Calculated properties

Formula	Space group	Functional	Theoretical bandgap [eV]	experiment
CsLiMg2Bi2	P4/nmm	HSEsol	1.23	-
VPO4	P3121	r2SCAN+U	2.17	-
La3Te2I5	P21/m	DFT (r2SCAN)	1.47	-
AuBF4	Cmcm	DFT (r2SCAN)	1.37	-
barium beryllium manganese oxide (Ba3BeMn2O6)	C2	hybrid DFT (HSE06)	2.82	-
YCuOSe	P4/nmm	r2SCANh	2.45	optical gap = 2.58 eV (polycrystal, bulk sample)
Sc3Zr3N2S4	P-6m2	DFT (r2SCAN)	0.00	-
lutetium silver tin selenide (Lu3Ag3Sn2Se8)	R-3m	r2SCAN+rVV10	0.64	-
Tl3TaTe4	I-43m	HSE06 with spin-orbit coupling	1.62	-
nickel palladium oxide (NiPdO2)	R-3m	DFT (PBEsol)	0.00	-
intermetallic CaSc5Al2	Amm2	DFT (PBE)	0.00	-
potassium lithium cadmium sulfide (KLiCdS2)	I-4m2	r2SCAN+rVV10	2.43	-